Simulation summary

* aqueous cleavage of the Si-N bond of Si(NH2)2F-NHSiH3 (a cluster model of silicon nitride) by water (helped by NH4⁺), 3 further explicit waters, etchant at 1 mol/L, associative path: PBE0-D3(BJ)/SMD//B3LYP-D4 (remark: this method missed its lab check) G(Int6, adduct) − G(separated reactants) at 25 °C -42.7 kJ mol⁻¹, Gibbs energy of the seventh transition state relative to the separated reactants (Si-N breaks, 25 °C) -21.0 kJ/mol, ΔG(separated reactants → product complex) at 25 °C -61.8 kJ mol⁻¹